formula; symmetry; theory; remark; E_mix (ref. Cd3STe2 and Cd3SSe2, both P3m1) [meV atom⁻¹]
Cd6S2SeTe3; No. 8; PBEsol+D3; doubtful: it includes the strain energy of another functional's geometry; 4.943
Cd3STeSe; Cm; hybrid DFT (HSE06); doubtful: it includes the strain energy of another functional's geometry; 4.371